Within r²SCAN+rVV10, Ag2NiGeS4 (space group I-4, #82) is found to have a net spin moment of 0.25 μB per atom.
VSn3Se8 (space group P2/m, #10) was studied in HSE06+D3(BJ) (remark: doubtful: it relaxed to a cell whose proportions differ from the given one's by over 8%), where its net spin moment equals 0.14 μB per atom.
Within r²SCAN+rVV10, Rh4Co (space group I4/m, #87) is found to have a net spin moment of 0.70 μB per atom.
Within vdW-DF-cx+U, Ba2ScRuO6 (space group R-3m, #166) (on the lattice of Ba2LaRuO6) is found to have a net spin moment of 0.30 μB per atom.
Ru2Ni3 (space group C2/m, #12) was studied in rVV10, where its net spin moment equals 0.19 μB per atom.
Within LDA, paramontroseite VO2 (space group Pnma) (+5.4% shear strain between [001] and [100]) is found to have a net spin moment of 0.33 μB per atom.
CoPdSi (space group F-43m, #216) (on the lattice of IrPdSi) was studied in PBEsol, where its net spin moment equals 0.05 μB per atom.
FeCo2GaC (space group P4/mmm, #123) was studied in PBEsol, where its net spin moment equals 0.19 μB per atom.